First-principles data

- CaZn (Cmcm, #63): r2SCAN+rVV10 net magnetic moment μ 0.00 μB/atom
- Li3MgZn2Sb3 (Imm2, #44): HSE06 net magnetic moment μ 0.00 μB/atom
- Pb3O2(CO3) (Cmc21): r2SCAN+rVV10 net magnetic moment μ 0.00 μB/atom
- CsAu(IO3)4 (P1, #1): PBEsol net magnetic moment μ 0.00 μB/atom
- BaHg2F6 (I4/mmm): r2SCAN net magnetic moment μ 0.00 μB/atom
- Ge5Te4I2 (C2): vdW-DF-cx net magnetic moment μ 0.00 μB/atom
- Y2N (R-3m, #166): r2SCAN net magnetic moment μ 0.00 μB/atom
- Li2BeSi (R3m, #160): r2SCAN net magnetic moment μ 0.00 μB/atom